{"compound": "clean Al(111) surface", "system": "surface Al atom (bonded to 9 Al, and to Cl and Ta of the adsorbate; 0.2 Å above the adsorbate-free surface's top heavy atom) beside intact adsorbed TaCl5, coverage 0.91 per nm²", "method": "PBEsol ΔSCF on r2SCAN+rVV10 geometries", "remark": "its lab check passed, but had no case like this", "EB(Al 2p3/2) (EF = 0, calibrated to one experimental line) [eV]": 72.75, "aluminum 2p3/2 core-electron binding energy shift (ΔCEBE) from the same level in the substrate [eV]": 0.11}